First-principles data

crystal, symmetry, case, method, remark, result
ordered Mg₀.₅Cd₀.₅Te, "Cm, no. 8", "indium incorporated on the cadmium sublattice, on the 2a site, fractional coordinates 0.75, 0, 0.25", r2SCAN+rVV10 with HSE06 band edges, -, no. of unpaired e⁻ (charge +1) 0.00; no. of unpaired e⁻ (charge 0) 1; no. of unpaired e⁻ (charge -1) 0.00
DyMoO4Cl, C2/m, Cl vacancy, r2SCAN with HSE06 band edges, further charges may be stable, no. of unpaired e⁻ (charge +1) 0.00; no. of unpaired e⁻ (charge 0) 1